Simulation summary

* Mg1 Mn1 O12 V4 [No. 1]: r2SCAN+U formation energy -2.36 eV/atom
* Ni6 Pt5 [No. 1]: DFT (r2SCAN) sizes of spin moments (with spin-orbit coupling, Ni) 0.94 μB, sizes of spin moments (with spin-orbit coupling, Pt) 0.33 μB, net spin moment (with spin-orbit coupling) 6.77 μB per formula unit